First-principles data

| Compound | Symmetry | Case | Method | Remark | Result |
|---|---|---|---|---|---|
| Pt7Al | Fm-3m | at 2 GPa | WC | doubtful | density of states within about 0.2 eV of the Fermi level 1.078 states/eV per atom |
| Ag3In2 | C2/m | - | vdW-DF3-opt2 | - | theoretical band gap 0.00 eV |
| Ti2Co2SiGe | P2_1/m | at 8 GPa | DFT-r2SCAN | - | density of states within about 0.4 eV of the Fermi level 0.695 states/eV per atom |
| SrMg2La | Fm-3m | - | PET-OMat-S (machine-learned potential) | - | formation energy -0.06 eV/atom |